Calculated properties

crystal; space group; functional; hole eff. mass (ab plane) [mₑ]; hole effective mass along [001] [mₑ]
CsMnI2Cl; P4/mmm; r²SCAN+U+rVV10; 0.69; 11